We ran DFT (r2SCAN) on the (114) surface plane of chalcopyrite CdSiSb2 and found that its surface energy γ is 0.57 J/m2.
We ran r2SCAN+rVV10 on the (010) surface plane of Ga8Te7Se5 [#1] (remark: may be polar) and found that its surface energy γ is 0.55 J/m2.
We ran r2SCAN+rVV10 on the (21-30) surface plane of ScZrTi [#187] and found that its surface energy γ is 1.83 J/m2.
When the (11-23) surface of Zn2In [P63/mmc] is calculated with DFT (r2SCAN), the surface energy γ is 0.55 J/m2.
When the (0001) surface plane of SrMgMo3O8 [#186] is calculated with r2SCAN+U (remark: may be polar), the surface energy γ is 0.76 J/m2.
We ran DFT (r2SCAN) on the (001) surface plane of HfTa2TeO10 [#119] (remark: may be polar) and found that its surface energy γ is 1.09 J/m2.
When the (10-17) surface of Zn(NO3)2 [R-3] is calculated with r2SCAN+rVV10, the surface energy γ is 0.29 J/m2.
We ran DFT (r2SCAN) on the (10-11) surface plane of Ni12O13 [#148] and found that its surface energy γ is 1.25 J/m2.